Formula; Symmetry; Case; Theory; Remark; Result
boron adatom on a free-standing trigonal-prismatic (2H) MoTe2 monolayer; -; -; HSE; "the same atoms are lower as another defect; such values missed their lab check"; "transition level above valence band (+1/0) 0.70 eV; transition level below conduction band (+1/0) 0.87 eV; transition level relative to the vacuum level (+1/0) -4.51 eV; transition level above valence band (0/-1) 1.42 eV; transition level below conduction band (0/-1) 0.15 eV; transition level relative to the vacuum level (0/-1) -3.80 eV"
ZrO2; Pca21; K on Zr's site; HSE; the host's gap may be too narrow; "transition level above valence band (+3/+1) 0.89 eV; transition level below conduction band (+3/+1) 4.64 eV; transition level above valence band (+1/-1) 1.18 eV; transition level below conduction band (+1/-1) 4.34 eV"
MgZnSe2; P-4m2; Y on Zn's site, an ordered alloy; r2SCAN+rVV10 with HSE06 band edges + a hydrogenic model with r2SCAN's band mass; "the host's gap may be too narrow; this method missed its lab check"; "transition level above valence band (+1/0) 2.90 eV; transition level below conduction band (+1/0) 0.04 eV"
c-boron phosphide; -; Mn_i; DD-RSH-CAM; "a lower state may be missing; less sure for a partly filled d or f shell; this method missed its lab check"; "transition level above valence band (+2/+1) 0.69 eV; transition level below conduction band (+2/+1) 1.26 eV; transition level above valence band (+1/0) 1.34 eV; transition level below conduction band (+1/0) 0.61 eV"
Al4Sb3As; P-43m; Ni_Al, an ordered alloy; HSE; "spin-orbit coupling matters here, and is left out; less sure for a partly filled d or f shell; this method missed its lab check"; "transition level above valence band (0/-1) 0.09 eV; transition level below conduction band (0/-1) 1.33 eV"
zinc-blende GaSb; F-43m; interstitial Ag; DD-RSH-CAM + a hydrogenic model with r2SCAN's band mass; "an unsure finite-size correction; a lower state may be missing; spin-orbit coupling matters here, and is left out; less sure for a partly filled d or f shell; this method missed its lab check"; "transition level above valence band (+1/0) 1.01 eV; transition level below conduction band (+1/0) 0.00 eV"
additional iridium atom in the amorphous Na2Si2O5 matrix; -; mean over cells' lowest sites; PBEsol on r2SCAN geometries; "not checked against measurements; a learned potential made the glass"; "transition level above valence band (+3/+2) 0.35 eV; transition level above valence band (+2/+1) 1.83 eV; transition level above valence band (+1/0) 2.33 eV; transition level above valence band (0/-1) 2.46 eV"
HZO; Pc; (V_O–V_O) defect complex, on the O site with 2 Hf + 2 Zr neighbours at a mean 2.19 Å and the O site with 2 Hf + 2 Zr neighbours at a mean 2.19 Å, net spin 0 μB at charge 0 and 1 μB at charge -1, in a metastable form at charge 0; DD-r2SCAN; one charge is never the lowest (negative U); "transition level above valence band (0/-1) 5.33 eV; transition level below conduction band (0/-1) 1.00 eV"
InAl7N8; Cm; Pt on Al's site, an ordered alloy, on the 2a site with 4 N neighbours at a mean 1.91 Å; DD-RSH-CAM; "spin-orbit coupling matters here, and is left out; less sure for a partly filled d or f shell"; "transition level above valence band (-1/-2) 3.76 eV; transition level below conduction band (-1/-2) 1.45 eV; transition level above valence band (-2/-3) 4.61 eV; transition level below conduction band (-2/-3) 0.61 eV"
cristobalite-like germanium diselenide; I-42d; Pd_i; G0W0 from r2SCAN + r2SCAN+rVV10 relaxation energies; "a lower state may be missing; less sure for a partly filled d or f shell; not converged with the cell's size; not checked against measurements"; transition level above valence band (+1/0) 0.99 eV
monoclinic gallium oxide; -; (Fe_Ga–Zr_Ga) defect complex, in its lowest form at each charge; r²SCAN; not checked against measurements; "transition level above valence band (+1/0) 2.56 eV; pressure coefficient of the transition level's height above the valence band (+1/0) 14 meV/GPa; pressure coefficient of the transition level's depth below the conduction band (+1/0) 31 meV/GPa"
wurtzite AlN; P63mc; B on Al's site next to interstitial H, net spin 1 μB at charge 0 and 0 μB at charge -1, in a metastable form at charge 0; HSE; one charge is never the lowest (negative U); "transition level above valence band (0/-1) 1.88 eV; transition level below conduction band (0/-1) 3.72 eV"
zirconium silicate; I41/amd; Pd_i; DD-RSH-CAM; "a lower state may be missing; less sure for a partly filled d or f shell; the carriers may be the host's own; a charge may not be stable; this method missed its lab check"; "transition level above valence band (-2/-3) 7.44 eV; transition level below conduction band (-2/-3) 0.56 eV"
rutile tin dioxide; -; Zn_Sn, net spin 1 μB at charge -1 and 0 μB at charge -2; HSE; -; "transition level above valence band (-1/-2) 1.23 eV; transition level below conduction band (-1/-2) 1.63 eV"
rutile GeO2; P42/mnm; Ag on Ge's site, net spin 2 μB at charge -1 and 1 μB at charge -2; HSE; -; "transition level above valence band (-1/-2) 3.05 eV; transition level below conduction band (-1/-2) 0.73 eV"
cubic Y2O3; Ia-3; Al on Y's site, on the Y site with 6 O neighbours at a mean 2.28 Å, net spin 1 μB at charge +1 and 0 μB at charge 0; r²SCAN; this method missed its lab check; "transition level above valence band (+1/0) 0.23 eV; transition level below conduction band (+1/0) 4.44 eV"
baddeleyite-type hafnium oxide; -; (In_Hf–H_i) defect complex, in its lowest form at each charge; HSE; "the pair may not be bound; not checked against measurements"; "transition level above valence band (0/-2) 4.36 eV; pressure coefficient of the transition level's height above the valence band (0/-2) 11 meV/GPa; pressure coefficient of the transition level's depth below the conduction band (0/-2) -11 meV/GPa"
GaAl3P4; P-43m; Ce_Al, an ordered alloy; r2SCAN with HSE06 band edges; "less sure for a partly filled d or f shell; not checked against measurements"; "transition level above valence band (+1/0) 0.65 eV; transition level below conduction band (+1/0) 1.66 eV"
BiSbTe3; P2/m; Ta_Sb, an ordered alloy; DD-RSH-CAM; "an unsure finite-size correction; spin-orbit coupling matters here, and is left out; less sure for a partly filled d or f shell; a charge may not be stable; this method missed its lab check"; "transition level above valence band (+2/+1) 0.28 eV; transition level below conduction band (+2/+1) 0.19 eV; transition level above valence band (+1/0) 0.43 eV; transition level below conduction band (+1/0) 0.04 eV"
rhombohedral lanthanum aluminate; R-3c; V_Al, net spin 1 μB at charge -2 and 0 μB at charge -3; HSE; one charge is never the lowest (negative U); "transition level above valence band (-2/-3) 0.86 eV; transition level below conduction band (-2/-3) 4.60 eV"
sapphire (alumina); -; Ni_i, net spin 2 μB at charge +2 and 1 μB at charge +1; DD-r2SCAN; -; "transition level above valence band (+2/+1) 6.02 eV; transition level below conduction band (+2/+1) 4.13 eV"
N adatom on freestanding monolayer 1T-SnSe2; -; -; dielectric-dependent range-separated hybrid r2SCAN; "the same atoms are lower as another defect; such values missed their lab check"; "transition level above valence band (+1/0) 0.80 eV; transition level below conduction band (+1/0) 1.56 eV; transition level relative to the vacuum level (+1/0) -6.24 eV"
rhombohedral yttrium oxyfluoride; R-3m; Bi_Y; r2SCAN with HSE06 band edges; "spin-orbit coupling matters here, and is left out; the host's gap may be too narrow"; "transition level above valence band (+1/0) 1.33 eV; transition level below conduction band (+1/0) 5.31 eV"
c-boron nitride; -; Ar_i; DD-RSH-CAM; "the carriers may be the host's own; a lower state may be missing; not converged with the cell's size; this method missed its lab check"; "transition level above valence band (+1/0) 3.60 eV; transition level below conduction band (+1/0) 2.94 eV; transition level above valence band (0/-2) 5.33 eV; transition level below conduction band (0/-2) 1.21 eV"
interstitial Mn in porous organosilicate glass (SiCOH) (methyl:Si ratio 2:3); -; mean over cells' lowest sites; HSE06 on r2SCAN geometries; "not checked against measurements; the glass is a bond-switching model"; "transition level above valence band (+2/+1) 3.30 eV; transition level above valence band (+1/0) 3.83 eV"
3C-SiC; F-43m; Rh on Si's site, net spin 1 μB at charge 0 and 2 μB at charge -1; DD-r2SCAN; -; "transition level above valence band (0/-1) 2.32 eV; transition level below conduction band (0/-1) 0.28 eV"
Ga7AlAs8; F-43m; Mo_Al, an ordered alloy; HSE; "spin-orbit coupling matters here, and is left out; less sure for a partly filled d or f shell; a charge may not be stable"; "transition level above valence band (+1/0) 0.95 eV; transition level below conduction band (+1/0) 0.53 eV; transition level above valence band (0/-1) 1.18 eV; transition level below conduction band (0/-1) 0.30 eV"
cubic BAs; F-43m; Ni on B's site, net spin 3 μB at charge 0 and 2 μB at charge -1; DD-r2SCAN; -; "transition level above valence band (0/-1) 0.66 eV; transition level below conduction band (0/-1) 1.22 eV"
low quartz (silica); -; (F_O–Sn_Si) defect complex, net spin 1 μB at charge 0 and 0 μB at charge -1, in a metastable form at charge 0; HISS; "it has rearranged away from the named sites; this method missed its lab check"; "transition level above valence band (0/-1) 5.01 eV; transition level below conduction band (0/-1) 3.97 eV"
1T-hafnium disulfide; P-3m1; Gd_Hf; r2SCAN+rVV10 with HSE06 band edges + a hydrogenic model with r2SCAN's band mass; "this method missed its lab check; 4f levels left out"; "transition level above valence band (0/-1) 0.03 eV; transition level below conduction band (0/-1) 1.82 eV"
2H-molybdenum diselenide; -; Ni_Mo; HSE; "less sure for a partly filled d or f shell; this method missed its lab check"; "transition level above valence band (0/-1) 0.58 eV; transition level below conduction band (0/-1) 0.83 eV"
GaAl7N8; Cm; Pt_i, an ordered alloy; DD-RSH-CAM; "a lower state may be missing; spin-orbit coupling matters here, and is left out; less sure for a partly filled d or f shell; this method missed its lab check"; "transition level above valence band (+4/+3) 0.96 eV; transition level below conduction band (+4/+3) 5.03 eV; transition level above valence band (+3/+1) 1.52 eV; transition level below conduction band (+3/+1) 4.46 eV"